Calculated properties

Formula  Symmetry  Case  Method  Remark  Ratio of the ideal strength to the shear modulus
NiAl3  Pnma  cementite-type structure, axes c < a < b, in shear on (110) along [001], other stresses relaxed  r2SCAN  this method missed its lab check  0.098